Rh5Si3 (Pbam, orthorhombic) (structure optimized with r2SCAN, axes chosen so that b > a > c) was studied in LAK + Boltzmann transport with a constant relaxation time (remark: the same calculation in r2SCAN missed its lab check on Hall coefficients for a constant mean free path), where its initial slope dρ_H/dB of the ordinary Hall resistivity for B ∥ a at 295 K (negative if electron-like) equals 1.13 ×10⁻¹⁰ m³/C, its normal Hall coefficient at 295 K (low field along b, negative for n-type conduction) equals 1.83 ×10⁻¹⁰ m³/C, its initial slope dρ_H/dB of the ordinary Hall resistivity at 295 K for B ∥ c (negative if electron-like) equals 0.356 ×10⁻¹⁰ m³/C and its ordinary Hall coefficient R_0 in the weak-field limit at 295 K, averaged over directions (negative for electron-like carriers) equals 1.10 ×10⁻¹⁰ m³/C.
PtLa (Cmcm, orthorhombic) (after r2SCAN structural relaxation, unit cell with a < c < b) was studied in r2SCAN + Boltzmann transport with a constant relaxation time (remark: this method missed its lab check on Hall coefficients for a constant mean free path), where its initial slope dρ_H/dB of the ordinary Hall resistivity for B ∥ a at 295 K (negative if electron-like) equals -1.15 ×10⁻¹⁰ m³/C, its normal Hall coefficient at 295 K (low field along b, negative for n-type conduction) equals -1.06 ×10⁻¹⁰ m³/C, its initial slope dρ_H/dB of the ordinary Hall resistivity at 295 K for B ∥ c (negative if electron-like) equals -0.333 ×10⁻¹⁰ m³/C and its ordinary Hall coefficient R_0 in the weak-field limit at 295 K, averaged over directions (negative for electron-like carriers) equals -0.848 ×10⁻¹⁰ m³/C.
Within r2SCAN + spin-orbit coupling + Boltzmann transport with a constant mean free path, RuTiP (P-62m, hexagonal) (relaxed using the r2SCAN functional) (remark: the same calculation in r2SCAN missed its lab check; a component's sign depends on the scattering that is assumed; so anisotropic that a polycrystal's value can lie far from the mean) is found to have an initial slope dρ_H/dB of the ordinary Hall resistivity for B ∥ a at 295 K (negative if electron-like) of -0.137 ×10⁻¹⁰ m³/C, an initial slope dρ_H/dB of the ordinary Hall resistivity at 295 K for B ∥ c (negative if electron-like) of 12.8 ×10⁻¹⁰ m³/C and an ordinary Hall coefficient R_0 in the weak-field limit at 295 K, averaged over directions (negative for electron-like carriers) of 4.17 ×10⁻¹⁰ m³/C.
CaNi2As2 (I4/mmm) (r2SCAN structure) was studied in HSE06 + Boltzmann transport with a constant relaxation time (remark: the same calculation in r2SCAN missed its lab check on Hall coefficients for a constant mean free path), where its initial slope dρ_H/dB of the ordinary Hall resistivity for B ∥ a at 295 K (negative if electron-like) equals 1.14 ×10⁻¹⁰ m³/C, its initial slope dρ_H/dB of the ordinary Hall resistivity at 295 K for B ∥ c (negative if electron-like) equals -0.608 ×10⁻¹⁰ m³/C and its ordinary Hall coefficient R_0 in the weak-field limit at 295 K, averaged over directions (negative for electron-like carriers) equals 0.558 ×10⁻¹⁰ m³/C.
LaPt4Ge12 (Im-3) (r2SCAN structure) was studied in r2SCAN + Boltzmann transport with a constant relaxation time (remark: this method missed its lab check on Hall coefficients for a constant mean free path), where its low-field Hall coefficient R_0 at T = 295 K equals 1.57 ×10⁻¹⁰ m³/C.
Within HSE06 + Boltzmann transport with a constant mean free path, TlMo6Se8 (R-3) (r2SCAN structure) (remark: the same calculation in r2SCAN missed its lab check; a component's sign depends on the scattering that is assumed) is found to have an initial slope dρ_H/dB of the ordinary Hall resistivity for B ∥ a at 295 K (negative if electron-like) of 8.28 ×10⁻¹⁰ m³/C, an initial slope dρ_H/dB of the ordinary Hall resistivity at 295 K for B ∥ c (negative if electron-like) of 2.13 ×10⁻¹⁰ m³/C and an ordinary Hall coefficient R_0 in the weak-field limit at 295 K, averaged over directions (negative for electron-like carriers) of 6.23 ×10⁻¹⁰ m³/C.
beta-AlLi (Fd-3m, cubic) (relaxed using the r2SCAN functional) was studied in PBEsol + Boltzmann transport with a constant mean free path (remark: the same calculation in r2SCAN missed its lab check; the mean Hall coefficient's sign depends on the scattering that is assumed), where its low-field Hall coefficient R_0 at T = 295 K equals -2.18 ×10⁻¹⁰ m³/C.
Within HSE06 + Boltzmann transport with a constant mean free path, ZrLa3Sb5 (P63/mcm, hexagonal) (relaxed using the r2SCAN functional) (remark: the same calculation in r2SCAN missed its lab check; without dispersion, so weakly bound layers or chains may lie too far apart; may not be converged; so anisotropic that a polycrystal's value can lie far from the mean) is found to have an initial slope dρ_H/dB of the ordinary Hall resistivity for B ∥ a at 295 K (negative if electron-like) of 9.93 ×10⁻¹⁰ m³/C, an initial slope dρ_H/dB of the ordinary Hall resistivity at 295 K for B ∥ c (negative if electron-like) of -2.28 ×10⁻¹⁰ m³/C and an ordinary Hall coefficient R_0 in the weak-field limit at 295 K, averaged over directions (negative for electron-like carriers) of 5.86 ×10⁻¹⁰ m³/C.
Within r2SCAN + spin-orbit coupling + Boltzmann transport with a constant mean free path, Rh2Ge (Pnma, orthorhombic) (relaxed using the r2SCAN functional, b the shortest axis and c the longest) (remark: the same calculation in r2SCAN missed its lab check) is found to have an initial slope dρ_H/dB of the ordinary Hall resistivity for B ∥ a at 295 K (negative if electron-like) of 1.80 ×10⁻¹⁰ m³/C, a normal Hall coefficient at 295 K (low field along b, negative for n-type conduction) of -1.62 ×10⁻¹⁰ m³/C, an initial slope dρ_H/dB of the ordinary Hall resistivity at 295 K for B ∥ c (negative if electron-like) of -3.52 ×10⁻¹⁰ m³/C and an ordinary Hall coefficient R_0 in the weak-field limit at 295 K, averaged over directions (negative for electron-like carriers) of -1.11 ×10⁻¹⁰ m³/C.
GaZnLa (P63/mmc, hexagonal) (relaxed using the r2SCAN functional) was studied in r2SCAN + Boltzmann transport with a constant relaxation time (remark: this method missed its lab check on Hall coefficients for a constant mean free path; the mean Hall coefficient's sign depends on the scattering that is assumed), where its initial slope dρ_H/dB of the ordinary Hall resistivity for B ∥ a at 295 K (negative if electron-like) equals 1.63 ×10⁻¹⁰ m³/C, its initial slope dρ_H/dB of the ordinary Hall resistivity at 295 K for B ∥ c (negative if electron-like) equals 9.82 ×10⁻¹⁰ m³/C and its ordinary Hall coefficient R_0 in the weak-field limit at 295 K, averaged over directions (negative for electron-like carriers) equals 4.36 ×10⁻¹⁰ m³/C.
Within r2SCAN + Boltzmann transport with a constant mean free path, Au2Sc (I4/mmm, tetragonal) (relaxed using the r2SCAN functional) (remark: this method missed its lab check; the mean Hall coefficient's sign depends on the scattering that is assumed) is found to have an initial slope dρ_H/dB of the ordinary Hall resistivity for B ∥ a at 295 K (negative if electron-like) of -1.20 ×10⁻¹⁰ m³/C, an initial slope dρ_H/dB of the ordinary Hall resistivity at 295 K for B ∥ c (negative if electron-like) of 3.17 ×10⁻¹⁰ m³/C and an ordinary Hall coefficient R_0 in the weak-field limit at 295 K, averaged over directions (negative for electron-like carriers) of 0.257 ×10⁻¹⁰ m³/C.
Hf3Sb (I-4, tetragonal) (relaxed using the r2SCAN functional) was studied in LAK + Boltzmann transport with a constant mean free path (remark: the same calculation in r2SCAN missed its lab check; so anisotropic that a polycrystal's value can lie far from the mean), where its initial slope dρ_H/dB of the ordinary Hall resistivity for B ∥ a at 295 K (negative if electron-like) equals -8.38 ×10⁻¹⁰ m³/C, its initial slope dρ_H/dB of the ordinary Hall resistivity at 295 K for B ∥ c (negative if electron-like) equals -7.19 ×10⁻¹⁰ m³/C and its ordinary Hall coefficient R_0 in the weak-field limit at 295 K, averaged over directions (negative for electron-like carriers) equals -7.98 ×10⁻¹⁰ m³/C.